Task: estimate the DFT (r2SCAN) result for YAgS2 (Imma).
Answer: mean electron mass 0.30 electron masses

Task: estimate the r²SCAN+rVV10 result for MgHF3 (P21/m).
Answer: mean electron mass 0.56 electron masses

Q: What does r²SCAN+rVV10 give for triclinic C₁₂H₁₅ClN₂O₅ (#2)?
A: The mean electron mass is 23.00 electron masses.

Task: estimate the r²SCAN+U result for monoclinic SrBiFeO₄ (#11).
Answer: mean electron mass 1.60 electron masses

Task: estimate the DFT (r2SCAN) result for tetragonal LaZnBiO (#129).
Answer: mean electron mass 0.19 electron masses

Q: What does r²SCAN+U give for monoclinic Na₂Mn₂Si₂O₇ (#14)?
A: The mean electron mass is 0.47 electron masses.

Q: What does r²SCAN+rVV10 give for rhombohedral KTbS₂ (#166)?
A: The mean electron mass is 0.55 electron masses.

Q: What does DFT (r2SCAN) give for triclinic Ca₂Nb₂O₇ (#2)?
A: The mean electron mass is 13.00 electron masses.

Task: estimate the r²SCAN+rVV10 result for triclinic ReH₇C₂O₅ (#2).
Answer: mean electron mass 8.80 electron masses

Task: estimate the DFT (r2SCAN) result for CuPF6 (Fm-3m).
Answer: mean electron mass 0.58 electron masses

Q: What does r²SCAN+U+rVV10 give for orthorhombic Ca₂MnCl₆ (#58)?
A: The mean electron mass is 3.40 electron masses.

Task: estimate the r²SCAN+rVV10 result for rhombohedral K₆OCl₄ (#167).
Answer: mean electron mass 0.48 electron masses

Q: What does r²SCAN+U give for trigonal Rb₃Cd₂NiF₉ (#164)?
A: The mean electron mass is 0.48 electron masses.

Q: What does DFT (r2SCAN) give for tetragonal LuCu₂O₄ (#88)?
A: The mean electron mass is 1.20 electron masses.

Q: What does DFT (r2SCAN) give for trigonal CdUTiO₆ (#163)?
A: The mean electron mass is 29.00 electron masses.

Task: estimate the DFT (r2SCAN) result for monoclinic AgCrTiS₄ (#10).
Answer: mean electron mass 0.51 electron masses

Q: What does r²SCAN+rVV10 give for monoclinic TeO₃ (#12)?
A: The mean electron mass is 0.46 electron masses.

Q: What does r²SCAN+rVV10 give for Na2MnGeSe4 (I-4)?
A: The mean electron mass is 1.50 electron masses.

Q: What does r²SCAN+rVV10 give for orthorhombic NaAgC₅O₅·2H₂O (#57)?
A: The mean electron mass is 3.60 electron masses.

Task: estimate the r²SCAN+rVV10 result for tetragonal Sr₈AuAs₅ (#82).
Answer: mean electron mass 2.60 electron masses

Q: What does r²SCAN+rVV10 give for C7H6N6O2 (P-1)?
A: The mean electron mass is 12.00 electron masses.

Q: What does DFT (r2SCAN) give for monoclinic CsCr₃V₂Se₈ (#12)?
A: The mean electron mass is 1.80 electron masses.

Q: What does DFT (r2SCAN) give for orthorhombic RbBePO₄ (#33)?
A: The mean electron mass is 0.53 electron masses.

Q: What does DFT (r2SCAN) give for SrLaInO4 (Pca21)?
A: The mean electron mass is 0.45 electron masses.